Computed values

Q: What does r²SCAN with HSE06's shift give for amorphous Si0.456C0.544:H (32 at.% H, 2.100 g/cc) (remark: a learned potential made the glass; this method failed a lab check: refractive index)?
A: The n at 633 nm is 2.162.

Task: estimate the r²SCAN with HSE06's shift result for amorphous Si0.345C0.19N0.466:H (42 at.% H, 1.879 g/cc) (remark: a learned potential made the glass; this method failed a lab check: refractive index).
Answer: n at 633 nm 1.772

Task: estimate the r²SCAN with HSE06's shift result for amorphous Si0.493C0.507:H (27 at.% H, 2.465 g/cc) (remark: a learned potential made the glass; this method failed a lab check: refractive index).
Answer: n at 633 nm 2.456

Q: What does r²SCAN with HSE06's shift give for amorphous Zn71W20In9 oxide (remark: a learned potential made the glass)?
A: The n at 633 nm is 2.012.

Q: What does r²SCAN with HSE06's shift give for amorphous In/Sn-doped Ga2O3 (7 cation % In and 6 cation % Sn) (remark: a learned potential made the glass)?
A: The n at 633 nm is 1.924.

Task: estimate the r²SCAN with HSE06's shift result for amorphous SnZnMgOx (Sn:Zn:Mg = 70:25:5) (remark: a learned potential made the glass).
Answer: n at 633 nm 2.072

Task: estimate the r²SCAN with HSE06's shift result for amorphous zinc tungsten hafnium oxide (W/(Zn+W+Hf) = 0.16, Hf/(Zn+W+Hf) = 0.05) (remark: a learned potential made the glass).
Answer: n at 633 nm 2.062

Task: estimate the r²SCAN with HSE06's shift result for amorphous In60Ga26Al14 oxide (remark: a learned potential made the glass).
Answer: n at 633 nm 2.005

Task: estimate the r²SCAN with HSE06's shift result for amorphous ZnGeInOx (Zn:Ge:In = 55:30:15) (remark: a learned potential made the glass).
Answer: n at 633 nm 1.925

Task: estimate the r²SCAN with HSE06's shift result for amorphous SiBCN (atomic ratio Si:B:C:N = 28:20:42:10, 2.914 g/cc) (remark: a learned potential made the glass; this method failed a lab check: refractive index).
Answer: n at 633 nm 2.806

Task: estimate the r²SCAN with HSE06's shift result for amorphous B46N46H8 at 2.975 g/cm³ (remark: a learned potential made the glass; this method failed a lab check: refractive index).
Answer: n at 633 nm 2.184

Task: estimate the r²SCAN with HSE06's shift result for amorphous Si7N3 (2.320 g/cc) (remark: a learned potential made the glass; this method failed a lab check: refractive index).
Answer: n at 633 nm 3.428